Crystal & Symmetry & Case & Functional & Result & measured \\
\hline
CaZn3S4 & Amm2 & - & PBEsol & electron effective mass 0.18 electron masses & - \\
orthorhombic Mg4SnS5 & Immm & - & PBEsol & hole mass (harmonic mean over directions) 0.218 m_e; shear modulus (Hill average) 44.38 GPa; Young's modulus (Hill average) 110.6 GPa; Poisson's ratio (Hill average) 0.246; longitudinal speed of sound in a polycrystal 6.308 km/s & - \\
monoclinic RbK2TlI4 & P2/m & - & SevenNet-l3i5 (machine-learned potential) & volume 47.6 Å³ per atom & - \\
tetragonal Li2GaBO4 & I-4 & - & r2SCAN & electron effective mass 0.54 electron masses & - \\
monoclinic Sr2SiF8 & C2/m & - & HSE06 & theoretical band gap 8.93 eV & - \\
tetragonal Mg2CdZnO4 & P-4m2 & - & r2SCAN+D3(BJ)-ATM & hole mass (harmonic mean over directions) 0.863 m_e & - \\
zircon-type LuPO4 & - & +3% axial strain along [001] at fixed cross-section & sX-LDA & theoretical band gap 7.40 eV & unstrained LuPO4 (I41/amd): band gap 8.3 eV \\
monoclinic Sc4O4I3Br & Cm & - & BEEF-vdW & volume 23.4 Å³ per atom & - \\
tetragonal LaYAgAl & P4mm & - & r2SCAN & formation energy -0.38 eV per atom & - \\
trigonal HfZrSnSe6 & P312 & (0001) in-plane biaxial strain of -1.5% & B1WC & theoretical band gap 0.70 eV & - \\
monoclinic FeNi2Te4 & C2/m & (001) in-plane biaxial strain of +3% & PBEsol+SOC & density of states within about 0.2 eV of the Fermi level 0.874 states/eV per atom & - \\
tetragonal Ag4Au2TaNbS8 & P-4m2 & - & PET-MAD-S 1.6 (machine-learned potential) & bulk modulus 25 GPa & - \\
tetragonal Mg2Y3Ag & P4/mmm & same cell size and shape as Mg2Sc3Ag & PBEsol+SOC & density of states within about 0.2 eV of the Fermi level 0.895 states/eV per atom & - \\
tetragonal Ca2Zn2OSe2F2 & I4/mmm & - & SevenNet-l3i5 (machine-learned potential) & bulk modulus 67 GPa & - \\
trigonal CaZn7O8 & P3m1 & (10-10) in-plane biaxial strain of +0.75% & r2SCAN & static dielectric constant 9.1 & - \\
trigonal GaAlNP & P3m1 & same cell size and shape as GaAlNAs & SevenNet-l3i5 (machine-learned potential) & lowest optical phonon at the zone centre (negative if imaginary) 67.45 cm⁻¹ & - \\